Relaxed structures from a DFT study of Ti on Si's site near the interface of SiO2 on Si0.75Ge0.25(001) strained to Si

They can include metastable forms and reference structures, such as a clean host or a free molecule. Learned potentials proposed many of the starting structures, and made any amorphous part.

A periodic cell (Ge20H6O69Si112Ti, charge -4), relaxed in r2SCAN:
208
Lattice="10.8886 0 0 0 10.8886 0 0.5327 0.1803 30.2467" pbc="T T T"
O 2.82 8.217 0.086
O 8.346 2.714 0.199
Si 1.678 7.134 0.62
Si 3.932 9.32 0.648
Si 4.392 4.114 0.671
Si 1.308 1.329 0.764
Si 7.269 1.593 0.78
Si 7.469 7.398 0.791
Si 9.141 9.103 0.765
Si 9.435 3.773 0.872
Si 2.813 5.435 1.844
Si 5.582 8.225 1.937
Si 2.836 0.041 1.972
Si 8.331 5.527 1.966
Si 0.093 8.216 1.966
Si 5.696 2.781 2.054
Si 8.296 10.854 2.086
Si 0.05 2.626 2.201
Si 4.199 6.804 3.242
Si 4.219 1.418 3.31
Si 1.521 4.078 3.312
Si 1.486 9.547 3.339
Si 7.022 4.152 3.391
Si 9.698 6.823 3.37
Si 6.871 9.549 3.402
Si 9.602 1.288 3.52
Si 2.881 8.176 4.633
Si 2.89 2.769 4.678
Ge 0.143 5.416 4.743
Ge 5.537 5.457 4.713
Si 8.305 8.193 4.68
Si 8.312 2.767 4.764
Ge 0.129 10.824 4.822
Ge 5.516 10.912 4.769
Ge 1.538 1.402 6.134
Si 4.202 4.078 6.136
Ge 1.552 6.836 6.121
Ge 6.958 6.843 6.131
Si 4.163 9.495 6.129
Ge 6.94 1.414 6.17
Si 9.669 4.055 6.171
Si 9.616 9.47 6.174
Si 0.133 2.729 7.536
Si 5.549 2.767 7.531
Si 2.889 5.436 7.519
Si 8.312 5.422 7.499
Si 5.55 8.194 7.507
Si 11.012 8.159 7.507
Si 2.863 10.867 7.511
Si 8.311 10.879 7.522
Si 4.196 1.38 8.844
Si 9.657 6.793 8.842
Si 9.648 1.374 8.885
Si 1.532 4.061 8.861
Si 6.969 4.071 8.874
Si 4.212 6.828 8.88
Si 1.502 9.505 8.856
Si 6.936 9.523 8.861
Si 2.903 2.743 10.235
Ge 11.013 5.402 10.215
Si 2.866 8.197 10.235
Si 8.321 8.165 10.184
Ge 5.543 10.901 10.225
Si 8.324 2.742 10.257
Ge 5.584 5.429 10.255
Ge 11.004 10.849 10.253
Ge 1.547 1.372 11.644
Ge 1.529 6.781 11.645
Si 9.617 9.461 11.629
Si 4.183 9.556 11.645
Ge 6.917 1.402 11.682
Si 4.239 4.052 11.674
Si 9.682 4.061 11.666
Ge 7.009 6.829 11.666
Si 11.059 2.731 13.015
Si 2.935 5.414 13.036
Si 10.949 8.098 12.978
Si 5.586 8.238 12.952
Si 8.263 10.805 12.966
Si 5.55 2.777 13.135
Si 8.378 5.428 13.056
Si 2.884 10.895 13.083
Si 9.637 1.297 14.224
Si 4.305 6.858 14.292
Si 1.444 9.433 14.27
Si 1.592 4.042 14.385
Si 7.01 4.118 14.427
Si 6.915 9.502 14.405
Si 4.192 1.413 14.508
Si 9.666 6.796 14.478
Si 10.915 10.749 15.545
Si 2.864 8.155 15.611
Si 8.396 2.661 15.667
Ge 11.128 5.404 15.808
Ge 5.834 5.739 15.753
Si 8.288 8.199 15.798
Si 3.059 2.95 15.899
Ge 5.588 10.909 15.854
O 1.082 0.819 16.367
Si 10.106 3.597 16.971
Si 4.295 4.567 16.978
Si 1.934 6.561 17.036
Si 9.408 9.783 17.037
Si 7.287 1.178 17.103
Si 3.997 9.573 17.056
Si 0.851 1.995 17.448
O 2.357 2.61 17.423
Ge 6.986 7.136 17.521
O 3.138 5.583 17.562
O 8.369 10.938 17.609
H 3.069 10.472 17.801
H 9.657 3.948 18.333
O 5.043 3.957 18.305
O 1.367 7.242 18.411
O 10.02 9.077 18.398
O 6.797 1.971 18.463
Si 5.39 8.544 18.58
O 0.422 1.246 18.84
Si 6.305 3.371 19.096
O 7.535 4.417 19.224
O 9.593 6.271 19.291
Ti 10.76 7.687 19.283
Si 7.999 5.976 19.41
O 5.916 9.878 19.442
O 4.808 7.547 19.781
Si 10.945 1.342 20.394
O 5.785 3.103 20.601
O 9.345 1.25 20.712
O 0.611 2.76 20.917
Si 5.653 10.437 20.931
O 7.722 6.305 21.014
O 11.231 8.285 20.966
O 4.62 0.79 21.055
O 0.743 10.969 21.171
O 3.211 2.989 21.298
Si 4.611 7.704 21.373
Si 4.675 2.353 21.48
O 7.057 10.951 21.526
O 1.606 5.087 21.606
O 3.072 7.368 21.738
Si 8.595 0.355 21.842
Si 1.746 3.465 21.806
O 5.014 9.219 21.804
Si 11.007 9.617 21.825
O 9.399 9.848 21.986
O 5.502 6.674 22.24
Si 6.999 6.106 22.438
Si 2.325 6.192 22.545
O 6.971 4.547 22.911
O 5.18 2.541 23.016
O 8.657 1.131 23.255
O 1.434 2.994 23.319
O 0.783 9.408 23.291
O 3.424 5.329 23.365
O 1.33 6.831 23.633
O 7.669 6.966 23.642
Si 6.157 3.516 23.868
H 1.9 3.387 24.066
Si 0.639 8.137 24.28
O 9.985 7.769 24.462
Si 8.062 1.262 24.744
O 7.125 2.585 24.766
O 5.281 4.404 24.897
Si 3.875 5.182 24.899
Si 8.566 7.234 24.96
O 7.212 10.81 25.13
O 2.696 4.273 25.547
O 4.02 6.632 25.578
O 9.318 1.484 25.732
O 1.283 8.5 25.698
O 8.734 5.835 25.767
O 7.962 8.39 25.928
O 5.452 8.855 25.946
H 2.768 10.531 25.979
Si 6.893 9.589 26.168
O 0.758 2.713 26.39
Si 4.561 7.698 26.68
Si 2.132 9.433 26.719
Si 10.155 2.259 26.882
Si 2.026 3.6 26.866
O 9.357 3.634 27.209
Si 8.982 5.214 27.252
O 3.289 8.455 27.329
O 3.14 2.651 27.533
O 5.303 4.18 27.64
O 6.93 10.232 27.647
O 1.623 4.801 27.842
O 5.431 6.852 27.75
O 1.146 10.049 27.826
O 10.201 6.054 27.924
O 5.369 1.466 27.953
O 10.337 1.201 28.085
O 7.609 5.375 28.066
Si 4.581 2.847 28.251
Si 6.028 5.461 28.359
Si 6.152 0.269 28.748
Si 0.582 5.562 28.833
Si 11.027 10.816 28.85
O 9.937 9.769 29.409
O 1.398 6.77 29.506
O 5.104 10.218 29.532
H 7.684 7.317 29.607
O 7.225 0.994 29.688
O 4.422 3.144 29.821
O 10.9 4.48 29.86
O 5.751 5.375 29.943
H 2.355 2.45 30.007
O 0.946 0.435 30.128

A periodic cell (Ge20H6O69Si112Ti, charge -1, net moment 1 μB), relaxed in r2SCAN:
208
Lattice="10.8886 0 0 0 10.8886 0 0.5327 0.1803 30.2467" pbc="T T T"
O 2.834 8.209 0.141
O 8.351 2.717 0.243
Si 4.415 4.126 0.643
Si 1.678 7.118 0.602
Si 3.954 9.327 0.636
Si 1.294 1.305 0.727
Si 7.272 1.577 0.768
Si 7.47 7.386 0.774
Si 9.153 9.105 0.754
Si 9.454 3.789 0.854
Si 2.83 5.428 1.848
Si 5.595 8.216 1.946
Si 2.84 0.046 1.966
Si 8.335 5.53 1.976
Si 0.108 8.211 1.968
Si 5.698 2.778 2.05
Si 8.309 10.855 2.095
Si 0.068 2.631 2.19
Si 4.229 1.413 3.318
Si 1.527 4.085 3.323
Si 4.221 6.789 3.259
Si 1.489 9.557 3.341
Si 7.017 4.154 3.399
Si 9.717 6.814 3.377
Si 6.873 9.557 3.409
Si 9.63 1.287 3.517
Si 2.888 8.177 4.643
Si 2.896 2.766 4.699
Ge 5.546 5.45 4.738
Si 8.316 8.192 4.697
Si 8.326 2.761 4.771
Ge 0.152 5.413 4.759
Ge 0.139 10.824 4.834
Ge 5.518 10.912 4.78
Ge 1.542 1.399 6.144
Si 4.208 4.076 6.149
Ge 1.557 6.838 6.124
Ge 6.968 6.844 6.139
Si 4.168 9.497 6.134
Ge 6.947 1.412 6.167
Si 9.676 4.055 6.176
Si 9.625 9.475 6.18
Si 0.137 2.72 7.545
Si 5.558 2.754 7.537
Si 2.885 5.437 7.526
Si 8.318 5.42 7.51
Si 5.554 8.19 7.514
Si 11.015 8.151 7.515
Si 2.859 10.864 7.519
Si 8.306 10.878 7.528
Si 4.198 1.374 8.856
Si 9.647 1.364 8.897
Si 1.532 4.06 8.876
Si 6.966 4.072 8.884
Si 4.217 6.823 8.892
Si 9.666 6.788 8.863
Si 1.493 9.504 8.871
Si 6.934 9.526 8.877
Si 2.892 2.726 10.25
Ge 11.016 5.392 10.247
Si 2.86 8.186 10.25
Si 8.311 8.153 10.195
Ge 5.537 10.896 10.25
Si 8.311 2.733 10.271
Ge 5.58 5.422 10.271
Ge 10.997 10.842 10.275
Si 9.604 9.453 11.634
Ge 1.536 1.36 11.656
Ge 6.909 1.399 11.69
Si 4.228 4.046 11.677
Si 9.669 4.052 11.677
Ge 1.529 6.778 11.658
Ge 6.998 6.818 11.67
Si 4.175 9.546 11.656
Si 11.039 2.709 13.024
Si 2.92 5.404 13.048
Si 10.94 8.081 12.99
Si 5.571 8.216 12.962
Si 8.237 10.799 12.976
Si 5.543 2.762 13.141
Si 8.356 5.416 13.068
Si 2.863 10.879 13.092
Si 9.611 1.281 14.234
Si 4.298 6.854 14.333
Si 1.426 9.417 14.282
Si 1.554 4.038 14.389
Si 6.886 9.496 14.41
Si 4.182 1.384 14.516
Si 7.001 4.117 14.467
Si 9.659 6.777 14.491
Si 2.837 8.141 15.635
Si 10.901 10.737 15.553
Si 8.374 2.639 15.692
Ge 11.098 5.386 15.827
Ge 5.8 5.71 15.813
Si 8.269 8.185 15.798
Si 3.022 2.925 15.895
Ge 5.568 10.888 15.871
O 1.07 0.831 16.334
Si 10.083 3.578 16.989
Si 4.245 4.529 17.01
Si 9.395 9.771 17.043
Si 7.261 1.153 17.123
Si 1.897 6.542 17.053
Si 3.963 9.572 17.07
O 2.333 2.598 17.413
Si 0.83 1.971 17.457
Ge 6.946 7.139 17.508
O 3.086 5.55 17.571
O 8.348 10.912 17.606
H 3.025 10.485 17.782
O 4.988 3.897 18.314
H 9.636 3.932 18.348
O 1.32 7.223 18.421
O 9.986 9.037 18.394
O 6.757 1.936 18.469
Si 5.345 8.544 18.603
O 0.394 1.201 18.821
Si 6.267 3.336 19.107
O 7.495 4.393 19.156
O 9.557 6.247 19.246
Ti 10.714 7.661 19.288
Si 7.965 5.935 19.39
O 5.904 9.865 19.437
O 4.779 7.529 19.778
Si 10.941 1.317 20.391
O 5.781 3.097 20.617
O 9.343 1.229 20.708
O 0.623 2.739 20.874
O 11.181 8.274 20.932
Si 5.648 10.425 20.939
O 7.685 6.279 20.973
O 4.624 0.783 21.051
O 0.747 10.94 21.149
O 3.21 2.974 21.304
Si 4.587 7.689 21.381
Si 4.67 2.34 21.501
O 7.062 10.921 21.515
O 1.598 5.068 21.596
O 3.049 7.352 21.737
Si 1.738 3.446 21.796
O 4.998 9.204 21.794
Si 11.003 9.606 21.826
Si 8.591 0.344 21.851
O 9.403 9.841 22.004
O 5.493 6.661 22.23
Si 6.988 6.089 22.424
Si 2.314 6.166 22.548
O 6.966 4.533 22.896
O 5.182 2.527 23.031
O 8.645 1.134 23.253
O 1.403 2.969 23.3
O 0.811 9.367 23.263
O 3.423 5.311 23.359
O 1.315 6.795 23.638
O 7.688 6.954 23.603
Si 6.161 3.511 23.873
H 1.874 3.346 24.052
Si 0.643 8.115 24.276
O 9.983 7.78 24.461
Si 8.058 1.261 24.745
O 7.132 2.59 24.778
O 5.29 4.409 24.898
Si 3.876 5.172 24.893
Si 8.565 7.227 24.936
O 7.204 10.809 25.126
O 2.705 4.251 25.543
O 4.009 6.622 25.58
O 9.315 1.47 25.739
O 8.734 5.828 25.749
O 1.287 8.493 25.691
O 7.938 8.37 25.906
O 5.434 8.859 25.947
H 2.758 10.538 25.998
Si 6.883 9.579 26.148
O 0.759 2.7 26.4
Si 4.549 7.695 26.671
Si 2.128 9.424 26.716
Si 10.152 2.253 26.877
Si 2.031 3.587 26.856
O 9.36 3.63 27.218
Si 8.982 5.211 27.229
O 3.281 8.448 27.34
O 3.138 2.643 27.549
O 5.308 4.176 27.649
O 6.935 10.218 27.639
O 1.637 4.794 27.839
O 5.424 6.856 27.752
O 1.136 10.023 27.839
O 10.201 6.052 27.916
O 5.38 1.47 27.973
O 10.332 1.201 28.099
O 7.617 5.387 28.064
Si 4.58 2.846 28.25
Si 6.034 5.468 28.337
Si 6.168 0.259 28.727
Si 0.588 5.561 28.801
Si 11.014 10.803 28.834
O 9.916 9.758 29.412
O 1.396 6.768 29.505
O 5.125 10.213 29.537
H 7.716 7.331 29.585
O 7.243 0.966 29.693
O 4.417 3.149 29.831
O 10.914 4.492 29.859
O 5.77 5.386 29.936
H 2.347 2.404 29.957
O 0.911 0.397 30.15

A periodic cell (Ge20H6O69Si112Ti, charge -3, net moment 1 μB), relaxed in r2SCAN:
208
Lattice="10.8886 0 0 0 10.8886 0 0.5327 0.1803 30.2467" pbc="T T T"
O 2.835 8.225 0.108
O 8.357 2.727 0.218
Si 1.686 7.139 0.613
Si 3.95 9.334 0.645
Si 1.31 1.331 0.749
Si 4.41 4.13 0.661
Si 7.28 1.597 0.777
Si 7.478 7.404 0.789
Si 9.155 9.114 0.762
Si 9.451 3.792 0.868
Si 2.828 5.442 1.847
Si 5.593 8.232 1.943
Si 2.846 0.053 1.97
Si 8.34 5.537 1.975
Si 0.106 8.224 1.97
Si 5.704 2.791 2.055
Si 8.31 10.863 2.091
Si 0.065 2.638 2.197
Si 4.229 1.428 3.314
Si 1.532 4.09 3.317
Si 4.214 6.809 3.251
Si 1.495 9.562 3.341
Si 7.027 4.164 3.399
Si 9.713 6.829 3.375
Si 6.879 9.563 3.406
Si 9.62 1.299 3.521
Si 2.889 8.186 4.636
Si 2.899 2.778 4.687
Ge 0.149 5.419 4.75
Ge 5.543 5.461 4.725
Si 8.316 8.203 4.683
Ge 5.518 0.029 4.773
Si 8.322 2.774 4.767
Ge 0.136 10.832 4.828
Ge 1.546 1.411 6.138
Si 4.207 4.085 6.143
Ge 1.559 6.846 6.121
Ge 6.969 6.856 6.133
Si 4.168 9.502 6.131
Ge 6.947 1.422 6.167
Si 9.674 4.061 6.175
Si 9.622 9.479 6.175
Si 0.136 2.73 7.538
Si 5.553 2.767 7.53
Si 2.888 5.441 7.519
Si 8.316 5.427 7.5
Si 5.553 8.198 7.507
Si 11.012 8.161 7.505
Si 2.863 10.87 7.51
Si 8.309 10.882 7.52
Si 4.197 1.383 8.845
Si 9.66 6.798 8.847
Si 9.646 1.375 8.885
Si 1.534 4.065 8.864
Si 6.97 4.077 8.873
Si 4.215 6.833 8.881
Si 1.498 9.508 8.857
Si 6.938 9.528 8.865
Si 2.896 2.737 10.238
Ge 11.011 5.401 10.225
Si 2.862 8.196 10.236
Si 8.316 8.163 10.185
Ge 5.539 10.902 10.232
Si 8.317 2.743 10.258
Ge 5.58 5.428 10.257
Ge 10.997 10.847 10.258
Ge 1.539 1.37 11.645
Ge 1.528 6.784 11.645
Si 9.609 9.459 11.629
Si 4.177 9.554 11.645
Ge 6.914 1.404 11.681
Si 4.232 4.05 11.67
Si 9.674 4.06 11.668
Ge 7.003 6.826 11.662
Si 5.577 8.231 12.95
Si 11.045 2.723 13.015
Si 2.926 5.41 13.033
Si 10.943 8.092 12.98
Si 8.249 10.803 12.967
Si 5.545 2.772 13.132
Si 8.367 5.424 13.058
Si 2.869 10.887 13.081
Si 9.624 1.289 14.226
Si 4.302 6.857 14.301
Si 1.433 9.428 14.272
Si 1.568 4.048 14.381
Si 7.005 4.12 14.443
Si 6.901 9.499 14.403
Si 4.186 1.398 14.505
Si 9.662 6.788 14.482
Si 2.853 8.147 15.61
Si 10.903 10.74 15.55
Si 8.383 2.652 15.674
Ge 11.114 5.403 15.82
Ge 5.817 5.729 15.777
Si 8.283 8.198 15.794
Si 3.038 2.941 15.886
Ge 5.577 10.898 15.856
O 1.074 0.824 16.35
Si 10.093 3.589 16.975
Si 4.269 4.551 16.985
Si 1.92 6.565 17.047
Si 7.272 1.168 17.106
Si 3.98 9.568 17.056
Si 9.403 9.776 17.05
Si 0.84 1.985 17.448
O 2.344 2.608 17.409
Ge 6.973 7.135 17.507
O 3.113 5.568 17.559
O 8.355 10.93 17.602
H 3.046 10.472 17.785
O 5.012 3.927 18.301
H 9.643 3.935 18.336
O 1.372 7.268 18.407
O 9.999 9.073 18.408
O 6.771 1.953 18.461
Si 5.371 8.541 18.583
O 0.418 1.234 18.833
Si 6.282 3.355 19.095
O 7.511 4.404 19.188
O 9.575 6.246 19.265
Ti 10.746 7.672 19.293
Si 7.988 5.953 19.396
O 5.912 9.87 19.434
O 4.803 7.535 19.776
Si 10.947 1.323 20.394
O 5.777 3.104 20.603
O 9.346 1.234 20.706
O 0.615 2.74 20.914
Si 5.653 10.43 20.928
O 4.626 0.787 21.049
O 7.702 6.29 20.992
O 11.211 8.258 20.984
O 0.744 10.944 21.157
O 3.209 2.978 21.309
Si 4.603 7.695 21.372
Si 4.674 2.346 21.489
O 7.061 10.932 21.518
O 1.599 5.075 21.609
O 3.065 7.356 21.731
Si 8.595 0.347 21.844
Si 1.742 3.453 21.812
O 5.006 9.213 21.794
Si 11.007 9.601 21.831
O 9.403 9.845 22.006
O 5.501 6.673 22.238
Si 6.997 6.101 22.429
Si 2.32 6.183 22.545
O 6.971 4.543 22.905
O 5.189 2.532 23.02
O 8.648 1.141 23.247
O 1.427 2.985 23.325
O 0.797 9.402 23.291
O 3.426 5.324 23.361
O 1.334 6.822 23.64
O 7.683 6.962 23.623
Si 6.162 3.516 23.869
H 1.89 3.383 24.07
Si 0.646 8.133 24.282
O 9.99 7.772 24.464
Si 8.067 1.269 24.741
O 7.132 2.593 24.773
O 5.285 4.405 24.896
Si 3.88 5.185 24.894
Si 8.57 7.234 24.948
O 7.219 10.816 25.13
O 2.704 4.276 25.549
O 4.028 6.635 25.574
O 9.328 1.489 25.727
O 1.286 8.497 25.702
O 8.735 5.836 25.76
O 7.956 8.386 25.916
O 5.451 8.867 25.948
H 2.77 10.533 25.983
Si 6.897 9.592 26.161
O 0.767 2.718 26.398
Si 4.565 7.704 26.674
Si 2.137 9.432 26.718
Si 10.161 2.263 26.877
Si 2.036 3.604 26.866
O 9.364 3.638 27.213
Si 8.99 5.219 27.243
O 3.293 8.455 27.333
O 3.15 2.657 27.539
O 5.317 4.186 27.645
O 6.942 10.235 27.645
O 5.439 6.861 27.748
O 1.64 4.806 27.849
O 1.153 10.047 27.833
O 10.212 6.059 27.915
O 5.383 1.477 27.962
O 10.34 1.205 28.086
O 7.623 5.388 28.07
Si 4.591 2.856 28.253
Si 6.04 5.473 28.351
Si 6.169 0.274 28.741
Si 0.593 5.573 28.821
Si 11.03 10.819 28.842
O 9.938 9.772 29.41
O 1.404 6.782 29.505
O 5.122 10.226 29.535
H 7.706 7.335 29.603
O 7.242 0.993 29.691
O 4.428 3.157 29.827
O 10.912 4.5 29.863
O 5.766 5.391 29.94
H 2.358 2.443 29.986
O 0.939 0.433 30.135

A periodic cell (Ge20H6O69Si112Ti, charge -2), relaxed in r2SCAN:
208
Lattice="10.8886 0 0 0 10.8886 0 0.5327 0.1803 30.2467" pbc="T T T"
O 2.849 8.23 0.125
O 8.367 2.737 0.232
Si 1.695 7.142 0.609
Si 3.966 9.344 0.643
Si 1.317 1.33 0.738
Si 4.428 4.143 0.656
Si 7.291 1.6 0.775
Si 7.489 7.408 0.785
Si 9.169 9.123 0.762
Si 9.466 3.804 0.862
Si 2.843 5.447 1.85
Si 5.607 8.236 1.947
Si 2.857 0.062 1.971
Si 8.352 5.545 1.981
Si 0.121 8.231 1.973
Si 5.715 2.798 2.057
Si 8.324 10.872 2.096
Si 0.079 2.646 2.193
Si 4.242 1.434 3.319
Si 1.542 4.099 3.321
Si 4.231 6.813 3.26
Si 1.505 9.574 3.346
Si 7.035 4.173 3.404
Si 9.73 6.834 3.38
Si 6.888 9.574 3.409
Si 9.638 1.308 3.523
Si 2.899 8.194 4.643
Si 2.909 2.784 4.694
Ge 5.556 5.467 4.738
Si 8.328 8.21 4.688
Ge 5.526 0.035 4.779
Si 8.334 2.78 4.772
Ge 0.159 5.423 4.756
Ge 0.148 10.841 4.835
Ge 1.557 1.419 6.145
Si 4.216 4.092 6.149
Ge 1.567 6.852 6.124
Ge 6.983 6.866 6.141
Si 4.176 9.51 6.135
Ge 6.956 1.428 6.169
Si 9.684 4.068 6.18
Si 9.632 9.489 6.178
Si 0.141 2.733 7.544
Si 5.559 2.768 7.535
Si 2.892 5.445 7.524
Si 8.325 5.431 7.509
Si 5.558 8.204 7.513
Si 11.016 8.163 7.509
Si 2.867 10.873 7.517
Si 8.312 10.886 7.523
Si 4.202 1.387 8.854
Si 9.65 1.378 8.89
Si 1.538 4.07 8.874
Si 6.973 4.081 8.877
Si 4.22 6.837 8.886
Si 9.669 6.803 8.86
Si 1.5 9.512 8.862
Si 6.941 9.537 8.875
Si 2.892 2.734 10.244
Ge 11.018 5.401 10.24
Si 2.863 8.196 10.239
Si 8.313 8.163 10.189
Ge 5.539 10.905 10.245
Si 8.315 2.743 10.259
Ge 5.578 5.425 10.261
Ge 10.993 10.844 10.264
Ge 1.534 1.366 11.648
Si 9.603 9.457 11.632
Si 4.173 9.555 11.648
Ge 6.916 1.411 11.688
Si 4.229 4.049 11.671
Si 9.669 4.059 11.668
Ge 1.535 6.789 11.655
Ge 6.997 6.825 11.663
Si 11.033 2.716 13.011
Si 2.922 5.402 13.04
Si 10.936 8.089 12.981
Si 5.564 8.222 12.951
Si 8.24 10.799 12.969
Si 5.536 2.768 13.133
Si 8.355 5.417 13.057
Si 2.861 10.88 13.082
Si 9.612 1.286 14.226
Si 4.295 6.859 14.323
Si 1.425 9.421 14.273
Si 1.554 4.038 14.377
Si 6.883 9.499 14.399
Si 4.176 1.391 14.504
Si 6.999 4.119 14.455
Si 9.655 6.784 14.478
Si 10.894 10.736 15.54
Si 2.834 8.143 15.626
Si 8.37 2.64 15.679
Ge 11.092 5.386 15.81
Ge 5.795 5.71 15.802
Si 8.264 8.187 15.784
Si 3.018 2.928 15.881
Ge 5.561 10.891 15.858
O 1.062 0.818 16.343
Si 10.079 3.579 16.976
Si 4.239 4.532 17
Si 1.891 6.541 17.037
Si 9.385 9.774 17.026
Si 7.256 1.156 17.109
Si 3.961 9.572 17.063
Si 0.826 1.975 17.446
O 2.33 2.599 17.406
Ge 6.942 7.14 17.497
O 3.08 5.552 17.566
O 8.34 10.913 17.601
H 3.028 10.481 17.787
O 4.982 3.904 18.311
H 9.636 3.931 18.338
O 1.312 7.222 18.409
O 9.979 9.041 18.383
O 6.755 1.941 18.46
Si 5.346 8.545 18.593
O 0.399 1.22 18.825
Si 6.264 3.341 19.096
O 7.491 4.397 19.162
O 9.555 6.249 19.245
Ti 10.71 7.666 19.273
Si 7.96 5.943 19.38
O 5.907 9.865 19.438
O 4.783 7.533 19.779
Si 10.943 1.325 20.39
O 5.781 3.097 20.609
O 9.344 1.235 20.709
O 0.623 2.741 20.896
O 11.183 8.276 20.923
Si 5.652 10.426 20.937
O 7.687 6.291 20.968
O 4.626 0.783 21.056
O 0.747 10.944 21.146
O 3.214 2.975 21.313
Si 4.593 7.692 21.379
Si 4.677 2.341 21.499
O 7.064 10.927 21.518
O 1.604 5.07 21.605
O 3.055 7.356 21.74
Si 8.595 0.347 21.849
Si 1.743 3.447 21.808
O 5.004 9.207 21.798
Si 11.005 9.606 21.815
O 9.405 9.842 21.999
O 5.497 6.665 22.232
Si 6.995 6.097 22.419
Si 2.322 6.171 22.552
O 6.976 4.54 22.89
O 5.195 2.53 23.028
O 8.657 1.135 23.252
O 1.415 2.978 23.317
O 0.815 9.371 23.254
O 3.432 5.317 23.362
O 1.325 6.802 23.642
O 7.69 6.96 23.604
Si 6.173 3.518 23.867
H 1.886 3.362 24.065
Si 0.648 8.124 24.272
O 9.987 7.787 24.449
Si 8.075 1.271 24.746
O 7.148 2.6 24.771
O 5.303 4.415 24.893
Si 3.891 5.183 24.896
Si 8.57 7.237 24.935
O 7.219 10.822 25.131
O 2.72 4.268 25.55
O 4.033 6.636 25.572
O 9.335 1.487 25.734
O 8.745 5.842 25.749
O 1.288 8.507 25.686
O 7.95 8.386 25.903
O 5.448 8.876 25.951
H 2.772 10.541 25.983
Si 6.897 9.595 26.157
O 0.775 2.72 26.402
Si 4.564 7.708 26.672
Si 2.137 9.436 26.71
Si 10.168 2.269 26.879
Si 2.046 3.605 26.866
O 9.371 3.645 27.211
Si 8.998 5.227 27.233
O 3.288 8.455 27.329
O 3.156 2.659 27.55
O 5.322 4.193 27.647
O 6.951 10.236 27.643
O 5.438 6.869 27.75
O 1.651 4.813 27.843
O 1.149 10.046 27.827
O 10.219 6.067 27.91
O 5.396 1.485 27.971
O 10.347 1.216 28.095
O 7.63 5.402 28.062
Si 4.598 2.862 28.256
Si 6.049 5.482 28.344
Si 6.183 0.278 28.737
Si 0.603 5.58 28.811
Si 11.034 10.822 28.838
O 9.941 9.778 29.413
O 1.411 6.788 29.506
O 5.137 10.231 29.537
H 7.729 7.347 29.597
O 7.257 0.991 29.695
O 4.438 3.166 29.833
O 10.922 4.509 29.858
O 5.783 5.401 29.938
H 2.365 2.437 29.972
O 0.947 0.424 30.137
